α-quartz SiO2, Si_i, charge +1, spin 1/2, about C1 symmetry, nucleus: O with 2 Si at 1.61 to 1.63 Å, 1.61 Å from the atom with the most spin | r²SCAN on HSE06 geometries (remark: the state is in doubt; in a test radical the isotropic part was over 25% off the all-electron value) | isotropic hyperfine interaction with the oxygen-17 nucleus -11.8 MHz | electron–nuclear dipolar coupling constant T for ¹⁷O (A∥ = A_iso + 2T) -12.0 MHz
alpha-Al2O3 in R-3c, Cu_Al, charge +1, spin 1/2, about C1 symmetry, nucleus: O with 3 Al at 1.87 to 1.99 Å and 1 Cu at 1.96 Å, 1.96 Å from the atom with the most spin | PBEsol on HSE06 geometries | isotropic hyperfine interaction with the oxygen-17 nucleus -26.7 MHz | electron–nuclear dipolar coupling constant T for ¹⁷O (A∥ = A_iso + 2T) -19.8 MHz | quadrupolar coupling constant χ of oxygen-17 -4.54 MHz | spin density integrated over the atom's Voronoi cell 0.116 electrons
monoclinic HfO2 in P2_1/c, In_Hf, charge +1, spin 1, about C1 symmetry, nucleus: O with 3 Hf at 2.10 to 2.15 Å and 1 O at 2.32 Å, 5.04 Å from the atom with the most spin | r²SCAN on HSE06 geometries (remark: a lower, rearranged state exists; in a test radical the isotropic part was over 25% off the all-electron value) | isotropic hyperfine interaction with the oxygen-17 nucleus -31.2 MHz | electron–nuclear dipolar coupling constant T for ¹⁷O (A∥ = A_iso + 2T) -26.5 MHz